Calculated properties

calcium lead zirconium oxide (CaPbZr2O6) in Pmc2_1 by r2SCANh → electronic dielectric constant 4.71, lowest optical phonon frequency ω_opt(Γ) 58 cm-1, frequency of the highest optical mode at the Γ point (LO–TO splitting included) 789 cm-1
Al2 O7 Si2 in C2/c by DFT (r2SCAN) → electronic dielectric constant 2.72